Computed values

| Crystal | Case | Method | Remark | ¹¹⁵In C_Q [MHz] |
|---|---|---|---|---|
| a-InGaZnO4 model prepared by cooling at 270 K/ps | In atom (bonded to 6 O; 2.55 Å from the defect) at interstitial H (charge -1; as a hydroxyl; nearest metals In at 2.5 Å, In at 2.5 Å, In at 2.8 Å, Zn at 2.8 Å and In at 3.0 Å) | HSE06 on r2SCAN geometries | such values missed their lab check, which had only other elements; a learned potential made the glass; metals trap two of the electrons, and in HSE06 such forms are almost never as stable as charge +1 | -195 |